Computed values

r2SCAN predicts that Tm$_3$Fe$_2$Ge$_3$ in Cmcm, orthorhombic has a mass density of 9.22 g/cm³, a ΔE vs. competing phases of 51 meV/atom and a DOS(E$_F$) of 0.50 per eV per atom.
r2SCAN gives Sc$_6$SiSe$_5$ in C2/m, monoclinic a mass density of 4.67 g/cm³, a ΔE vs. competing phases of -7 meV/atom, an atomisation energy per atom of 5.16 eV atom⁻¹ and a DOS(E$_F$) of 0.50 per eV per atom.
r2SCAN predicts that Fe$_2$MnAl in I4/mmm, tetragonal has a mass density of 6.36 g/cm³, a ΔE vs. competing phases of 86 meV/atom, an atomisation energy per atom of 4.14 eV atom⁻¹ and a DOS(E$_F$) of 0.73 per eV per atom.
r2SCAN gives Cd$_2$GeSiP$_4$ in I$\bar{4}$, tetragonal a mass density of 4.27 g/cm³, a ΔE vs. competing phases of 0 meV/atom and an atomisation energy per atom of 3.26 eV atom⁻¹.
r2SCAN predicts that Nb$_6$Mo$_5$Ru in Immm, orthorhombic has a mass density of 9.53 g/cm³, a ΔE vs. competing phases of -7 meV/atom, an atomisation energy per atom of 6.28 eV atom⁻¹ and a DOS(E$_F$) of 0.55 per eV per atom.
r2SCAN+rVV10 predicts that Sc$_4$SiTe$_3$ in P2/c, monoclinic has a mass density of 5.07 g/cm³, a ΔE vs. competing phases of 4 meV/atom, an atomisation energy per atom of 4.88 eV atom⁻¹ and a DOS(E$_F$) of 0.45 per eV per atom.
r2SCAN predicts that ScNi$_4$Sn in F$\bar{4}$3m, cubic has a mass density of 8.28 g/cm³, a ΔE vs. competing phases of -19 meV/atom, an atomisation energy per atom of 4.70 eV atom⁻¹ and a DOS(E$_F$) of 0.72 per eV per atom.
r2SCAN+rVV10 predicts that Hf$_4$CO in P$\bar{3}$m1, trigonal has a mass density of 13.07 g/cm³, an atomisation energy per atom of 7.52 eV atom⁻¹ and a DOS(E$_F$) of 0.587 per eV per atom.